Within DFT-r2SCAN, substitutional germanium on the aluminum site (GeAl) in beta1-Cu₃Al (1 in 8) is found to have a density of electronic states g(E) within roughly 0.4 eV on either side of the Fermi level of 0.265 states/eV per atom. Within DFT-HSE06, the MgLu₂Ge₂(100) surface [P4/mbm] (10.6 Å film) is found to have a density of electronic states g(E) within roughly 0.2 eV on either side of the Fermi level of 0.260 states/eV per atom.